Q: What does rev-vdW-DF2 on r2SCAN+rVV10 geometries give for one Br atom on free-standing single-layer 1H-MoS2 bearing one top-face O-for-S substitution (site reached on approach from above)?
A: The net spin moment is 1 μ_B.